We ran DFT-r2SCAN on the (0001) surface of ScCd3 (#194) (t_film = 9.6 Å) and found that its mean distance to the nearest neighbour is 3.022 Å, its distance between the film's outermost nuclei is 7.484 Å and its shortest distance between two atoms is 3.007 Å.

When an ultrathin sheet of Sb2S3 (antimony trisulfide) (#62) (layer count 1) is calculated with PBE+D3(BJ), the mean distance to the nearest neighbour is 2.527 Å, the height between the outermost atoms is 5.143 Å, the lattice constant a is 3.825 Å and the lattice constant b is 10.58 Å.

We ran DFT-PBEsol on the (100) surface of TiCrO4 (#65) (t_film = 6.4 Å) and found that its mean distance to the nearest neighbour is 1.811 Å, its distance between the film's outermost nuclei is 5.938 Å and its shortest distance between two atoms is 1.718 Å.

When the (11-20) surface of WCo (P-6m2) (6.7 Å film) is calculated with DFT-PBEsol, the mean distance to the nearest neighbour is 2.468 Å, the distance between the film's outermost nuclei is 5.253 Å and the shortest distance between two atoms is 2.422 Å.

We ran DFT-PBE on the (001) surface of Ni3Al4 (C2/m) (4.6 Å film) and found that its mean distance to the nearest neighbour is 2.375 Å, its distance between the film's outermost nuclei is 2.981 Å and its shortest distance between two atoms is 2.362 Å.

When the (11-20) surface of Ga3AsSb2 (#156) (t_film = 6.3 Å) is calculated with DFT-PBEsol, the mean distance to the nearest neighbour is 2.549 Å, the distance between the film's outermost nuclei is 4.901 Å and the shortest distance between two atoms is 2.433 Å.

When the (100) surface of YScAlN3 (#12) (t_film = 14.4 Å) is calculated with DFT-PBE, the mean distance to the nearest neighbour is 2.069 Å, the distance between the film's outermost nuclei is 13.91 Å and the shortest distance between two atoms is 1.895 Å.

When the (100) surface of Ga5AsSb4 (#44) (t_film = 6.5 Å) is calculated with DFT-PBE, the mean distance to the nearest neighbour is 2.609 Å, the distance between the film's outermost nuclei is 4.957 Å and the shortest distance between two atoms is 2.477 Å.